Calculated properties

At the r2SCAN level, orthorhombic CuGe3P4 (Pmn2_1) shows a ΔHf of -0.05 eV/atom.